Simulation summary

GGA-PBEsol predicts that the (100) surface of BaCu2P2 (space group I4/mmm) (7.9 Å film) (remark: doubtful) has a N(E) within ~0.2 eV of E_F of 0.506 states/eV per atom. GGA-PBEsol predicts that Ni_{Pt} (8-fold site) in Zn7AuPt2 (space group No. 156) (substituted fraction x = 1/6) has a N(E) within ~0.4 eV of E_F of 0.319 states/eV per atom. r²SCAN gives Hf_{Y} in Al3Cu2Y (space group No. 191) (substituted fraction x = 1/6) a N(E) within ~0.4 eV of E_F of 0.266 states/eV per atom. GAM gives Al8Cu2Ni2PtCo3 (space group No. 107) (remark: doubtful: it includes the strain energy of another functional's geometry) an energy of mixing ΔE_mix (reference states: Co2NiCuAl4 and Pt2NiCuAl4, both in space group P4mm) of -4.706 meV per atom. optPBE-vdW predicts that a (100)-oriented film of Zn5Ag4 (t_film ≈ 8 Å, surface ∥ parent {110}_cubic) has a work function of 4.33 eV. PBEsol+DMFT predicts that the PbMnTeO6(11-20) surface (space group No. 149) (10.2 Å thick film) (remark: not the ground state) has a largest local d moment surviving at long times in the paramagnet of 2.951 μ_B and a maximum instantaneous local moment of a d shell of 3.143 μ_B. HSE06 predicts that V3C (space group No. 59) has a N(E) within ~0.2 eV of E_F of 0.385 states/eV per atom. rVV10 gives I_{S} in Zr3SSe4Te (space group No. 156) (substituted fraction x = 1/4) a substitution energy of 0.80 eV. GGA-PBEsol gives a neutral Se interstitial in Cu2ZnAlSe4 (space group I-42m) (32-atom cell) a N(E) within ~0.4 eV of E_F of 0.454 states/eV per atom. WC predicts that V_{In}[0] in AlGa2InAs4 (space group No. 82) (40-atom cell, chemical potentials of the pure elements) (remark: doubtful: it includes the strain energy of another functional's geometry) has an energy of formation of 3.35 eV. WC predicts that Al3Zr2 (space group No. 43) has a N(E) within ~0.2 eV of E_F of 0.587 states/eV per atom. GGA-PBEsol gives ZnCu3Y4 (space group No. 123) a V/N of 20.5 Å³ per atom.